{"formula": "HfO2", "sg": "Pca21", "case": "Sc on Hf's site next to Ta on Hf's site, charge +1, spin 1/2, about C1 symmetry, nucleus: Ta with 7 O at 1.89 to 2.21 Å, part of the defect, 3.48 Å from the atom with the most spin", "xc": "DFT-HSE06", "remark": "transition-metal guests' couplings missed their lab check; the PAW potential made test molecules' isotropic parts too large; the electron may be partly the host's own; the isotropic part lacks core polarization; in a test radical the isotropic part was over 25% off the all-electron value", "¹⁸¹Ta principal hyperfine constant of smallest magnitude [MHz]": -0.68, "A(¹⁸¹Ta) principal component (intermediate in magnitude) [MHz]": -1.01, "¹⁸¹Ta hyperfine tensor principal value of largest magnitude [MHz]": -1.12}